Calculated properties

bare Ru(0001), surface Ru atom (bonded to 9 Ru, and to O of the adsorbate; 0.1 Å above the adsorbate-free surface's top heavy atom; one of 2 alike) beside intact adsorbed (3-aminopropyl)triethoxysilane, coverage 0.63 per nm² | r2SCAN ΔSCF on r2SCAN+rVV10 geometries (remark: its lab check passed, but had no case like this) | core-level Ru 3d5/2 binding energy (from the Fermi level, calibrated to one measured line) 279.75 eV | core-level Ru 3d5/2 binding-energy shift (relative to the substrate's own line) -0.25 eV | initial-state part of the Ru 3d5/2 shift (relative to the substrate's own line) -0.18 eV | final-state (screening) part of the Ru 3d5/2 shift (relative to the substrate's own line) -0.07 eV